{"compound": "orthorhombic disilicon dinitride oxide (Si2N2O)", "space_group": "Cmc21", "system": "silver interstitial, in the lowest form on its migration path", "method": "HSE06", "remark": "not checked against measurements", "minimum principal component of the elastic dipole tensor, charge state +1, Fermi level at the valence band maximum (positive for expansion) [eV]": 0.1, "intermediate principal value of the force dipole tensor (elastic dipole, positive for dilation of the crystal) in the +1 charge state, E_F at the valence band top [eV]": 0.6, "elastic dipole tensor, max. principal value (q = +1, E_F at VBM, > 0 for expansion) [eV]": 2.6}
{"compound": "wurtzite aluminium nitride", "space_group": "P63mc", "system": "pair made of magnesium replacing aluminum and carbon replacing nitrogen, in its lowest form at each charge", "method": "r2SCAN", "remark": "not checked against measurements", "minimum principal component of the elastic dipole tensor, charge state -1, Fermi level at the valence band maximum (positive for expansion) [eV]": 0.1, "intermediate principal value of the force dipole tensor (elastic dipole, positive for dilation of the crystal) in the -1 charge state, E_F at the valence band top [eV]": 17.9, "elastic dipole tensor, max. principal value (q = -1, E_F at VBM, > 0 for expansion) [eV]": 17.9}